DFT results

[r²SCAN+U] Mn2Nd2BaO7 (I4/mmm, No. 139) (remark: 4f moments left out): volume dependence of the magnetic moment, ∂ln m/∂ln V = 0.30, bulk modulus −V(∂P/∂V) = 158 GPa
[r²SCAN+rVV10] C8H8O5 (P-1, No. 2): distance to the convex hull = 225 meV/atom, cohesive energy (E_coh) = 4.99 eV per atom, ρ = 1.59 g/cm³
[r²SCAN+rVV10] In3HoNd2Te6 (C2/m, No. 12): formation energy = -1.1 eV per atom
[r²SCAN] YSc2InC (P4/mmm): wavelength of the reflectance dip = 400 nm, dip reflectance = 43 %
[r²SCAN+rVV10] Ba3Al2Te6 (C2/c): centroid of the occupied Te 5p PDOS (E_VBM = 0) = -1.69 eV
[r²SCAN] Zn4CuMn (P4/mmm, No. 123): real dielectric function ε1(633 nm) = -7.4, Im(ε) at 633 nm = 18
[r²SCAN] Rb3Al2H9 (P63/mmc): computed Eg = 3.6 eV
[r²SCAN shifted to the HSE06 gap] AuK6H2F3 (C2/m, No. 12): threshold energy for direct absorption of 1 per micrometer = 3.55 eV, computed absorption onset relative to the band gap = 0.15 eV, threshold energy for direct absorption of 10 per micrometer = 3.57 eV, 589 nm absorption coefficient due to k-conserving transitions = 0.00 per μm, ideal solar cell efficiency for a 0.5 μm thick absorber with direct absorption only = 1.0 %
[r²SCAN+rVV10] UOIBr2 (C2/m, No. 12): principal component of the electric field gradient at the oxygen site = -0.64 ×10²¹ V/m², electric field gradient asymmetry η at the oxygen nucleus = 0.83, absolute value of the nuclear quadrupole coupling constant of oxygen = 0.394 MHz, highest O NQR frequency = 0.107 MHz, principal component of the electric field gradient at the iodine site = 19.9 ×10²¹ V/m², electric field gradient asymmetry η at the iodine nucleus = 0.25
[r²SCAN] Ni2YSi2 (I4/mmm, No. 139): dNN(Ni–Si) = 2.29 Å, dNN(Y–Si) = 3.05 Å
[r²SCAN+rVV10] BaAsS3 (P2_1/c, No. 14): distance to the convex hull = 5 meV/atom, cohesive energy (E_coh) = 4.08 eV per atom, ρ = 3.77 g/cm³
[r²SCAN] YBiP2O8 (I-4m2, No. 119): 4d-projected electron count per Y site in the occupied bands = 1.1, centroid of the occupied Y 4d PDOS (E_VBM = 0) = -3.68 eV, 6s-projected electron count per Bi site in the occupied bands = 1.9, centroid of the occupied Bi 6s PDOS (E_VBM = 0) = -7.26 eV, 6p-projected electron count per Bi site in the occupied bands = 1.1, centroid of the occupied Bi 6p PDOS (E_VBM = 0) = -4.82 eV
[r²SCAN] LaAl4 (I4/mmm): principal component of the electric field gradient at the lanthanum site = 3.99 ×10²¹ V/m², electric field gradient asymmetry η at the lanthanum nucleus = 0.00, absolute value of the nuclear quadrupole coupling constant of lanthanum = 19.9 MHz, highest La NQR frequency = 4.26 MHz
[r²SCAN+rVV10] BaMnBiF (P4/nmm): bulk/shear modulus ratio = 1.78, longitudinal wave velocity = 3.37 km s⁻¹, sound velocity vT (shear mode) = 1.91 km s⁻¹, Debye sound velocity vD = 2.12 km s⁻¹, Debye characteristic temperature = 216 K, amorphous limit of the lattice thermal conductivity = 0.47 W/m-K
[r²SCAN+rVV10] BiSr6Sb2As (P2_1/c, No. 14): C11 = 47.5 GPa, C12 = 25.0 GPa, C13 = 17.4 GPa, C22 = 64.2 GPa, C23 = 19.9 GPa, C33 = 36.7 GPa
[r²SCAN+rVV10] LaTl5S4 (C2/m, No. 12): density of states effective mass for electrons = 1.1 m0, CB effective density of states at 300 K = 2.7e+19 cm^-3, ΔE to next CB = 0.95 eV, hole effective mass = 0.38 m0, density of states effective mass of holes = 0.49 m0, effective density of states at the valence band edge at 300 K = 8.5e+18 cm^-3